Computed values

Crystal & Space group & Method & Shear modulus (Hill average) [GPa] & Young's modulus (Hill average) [GPa] & Highest zone-centre vibration of the computed cell [cm⁻¹] & Poisson's ratio (Hill average) & Longitudinal speed of sound in a polycrystal [km/s] & Transverse speed of sound in a polycrystal [km/s] \\
\hline
tetragonal intermetallic Ti4Ag7Au & I4mm & EAM (force field) & 30.70 & 83.58 & 270.9 & 0.361 & 3.942 & 1.838 \\